## Fe7InC2 (Fm-3m)
PBEsol+DMFT results
largest persistent d-electron local moment in the paramagnet: 2.874 Bohr magnetons
max. d-shell μ<sub>inst</sub>: 3.009 Bohr magnetons

## CoNi2 (P-3m1), (0001) surface, 6.0 Å film
PBEsol+DMFT results
largest persistent d-electron local moment in the paramagnet: 1.116 Bohr magnetons
max. d-shell μ<sub>inst</sub>: 1.699 Bohr magnetons
quasiparticle mass renormalization: 2.897

## Hf2Zr3CrN6 (P-3m1), V substituting for Hf, 1 in 6
PBEsol+DMFT results
largest persistent d-electron local moment in the paramagnet: 2.466 Bohr magnetons
max. d-shell μ<sub>inst</sub>: 2.785 Bohr magnetons

## CoAg(10-10) surface (P-3m1, #164), 7.0 Å slab
PBEsol+DMFT results
largest persistent d-electron local moment in the paramagnet: 1.576 Bohr magnetons
max. d-shell μ<sub>inst</sub>: 1.858 Bohr magnetons
quasiparticle mass renormalization: 4.096